PBEsol gives Pt8Au in Immm a D(E) averaged from about 0.4 eV below to about 0.4 eV above EF of 1.413 states/eV per atom.
HSE06 predicts that Sc2NbSi2 in P4/mbm (remark: doubtful: it includes the strain energy of another functional's geometry) has a formation energy of -0.75 eV per atom.
PBEsol gives SnGeTe2S2 in No. 5 a formation energy of -0.16 eV per atom.
r2SCAN+SOC gives a neutral vacancy on the mercury sublattice (site 2 of 3) in Hg3Zn2Se5 in No. 8 (30-site supercell, all Δμ = 0 relative to the elemental phases) (remark: doubtful: it includes the strain energy of another functional's geometry) a ΔEf of 2.13 eV.
HISS gives a (11-20)-oriented surface of Pb2SnS2Se in No. 164 (t_film = 8.4 Å) an electron affinity χ of 3.25 eV.
MACE-MPA-0 (machine-learned potential) gives RuCu4Al2 in No. 107 a V/N of 13.1 Å³ per atom.
HSE06 gives a (0001)-oriented surface of MgAg3In3 in No. 148 (t_film = 11.1 Å) a vacuum work function of 4.13 eV.
N12 predicts that antimony incorporated on the germanium sublattice in Ni5SnGe in No. 123 (site fraction 1/4) (remark: doubtful: the average over energy may be far from the value at the Fermi level itself, and can even change the other way) has a D(E) averaged from about 0.4 eV below to about 0.4 eV above EF of 0.412 states/eV per atom.
r2SCAN predicts that a neutral interstitial nitrogen atom in TiWAl6 in No. 12 (24-site supercell, all Δμ = 0 relative to the elemental phases) (remark: doubtful) has a ΔEf of 0.01 eV.
PET-MAD-S 1.6 (machine-learned potential) predicts that Zn6S2TeSe3 in No. 1 has a formation energy of -0.86 eV per atom.
MACE-MPA-0 (machine-learned potential) predicts that a neutral vacancy on the copper sublattice in Cu2ZnSiSSe3 in No. 1 (40-site supercell, all Δμ = 0 relative to the elemental phases) has a ΔEf of 0.14 eV.
rVV10 gives a neutral Pt vacancy (site 1 of 3) in V2Pt3Se5Te5 in P1 (30-atom cell) a D(E) averaged from about 0.4 eV below to about 0.4 eV above EF of 0.467 states/eV per atom, a spin polarization near EF of 29.61 %, a total spin magnetic moment of the cell of 2.798 μ_B and a highest spin magnetic moment among all atomic sites of 1.130 μ_B.
SG4 predicts that tin incorporated on the magnesium sublattice (next to 2 Ga, 8 Mg and 2 Zn) in Mg6ZnGa in No. 69 (site fraction 1/24) (remark: doubtful: it includes the strain energy of another functional's geometry) has a substitutional energy of -0.32 eV.
r2SCAN gives a (11-20)-oriented surface of CaAu3Zn3 in No. 176 (t_film = 8.3 Å) (remark: doubtful) a D(E) averaged from about 0.2 eV below to about 0.2 eV above EF of 0.314 states/eV per atom.
PBEsol gives Ta6VFe in No. 139 a D(E) averaged from about 0.2 eV below to about 0.2 eV above EF of 0.998 states/eV per atom, a polycrystalline shear modulus in the Voigt-Reuss-Hill approximation of 64.13 GPa, an isotropic Young's modulus in the Voigt–Reuss–Hill (VRH) scheme of 175.0 GPa, a C11 of 299.6 GPa, a C12 of 179.3 GPa and a C13 of 166.4 GPa.
PBEsol gives CaCu3Ir4O12 in No. 204 a D(E) averaged from about 0.4 eV below to about 0.4 eV above EF of 0.690 states/eV per atom.
HSE12s gives a (100)-oriented surface of WTaAs3 in No. 12 (t_film = 11.0 Å) a vacuum work function of 5.00 eV.
HSE06 gives the (11-20) surface of Cd3ZnSTe3 in R3m (4.4 Å film) a surface formation energy of 0.18 J m-2.
HSE06 gives a (010)-oriented surface of SrAu2AgGe in No. 44 (t_film = 9.0 Å) a vacuum work function of 3.52 eV.
PBEsol predicts that MoAl2Cu3 in No. 5 has a V/N of 13.3 Å³ per atom.
r2SCAN predicts that a (010)-oriented surface of V4NiGa in No. 65 (t_film = 12.4 Å) has a vacuum work function of 5.16 eV.
HSE06 predicts that a neutral O vacancy (4-fold site) in Ba2LuBiO6 in C2/m (30-atom cell) (remark: doubtful: the cell, or its vacuum, may be too small for this result) has a computed largest energy gap near the Fermi level of 2.052 eV and a computed E_gap (HOMO-LUMO) of 2.052 eV.
PBEsol gives ScTiP in No. 129 a D(E) averaged from about 0.4 eV below to about 0.4 eV above EF of 0.805 states/eV per atom.
r2SCAN gives tungsten incorporated on the molybdenum sublattice (next to 12 Al) in Mo2NiAl5 in No. 123 (site fraction 1/8) a spin polarization near EF of -48.21 % and a highest spin magnetic moment among all atomic sites of 0.530 μ_B.